Simulation summary

According to HSE06@PBE, HfWO5 (space group I4mm) (at 6 GPa) has a computed band gap of 3.39 eV.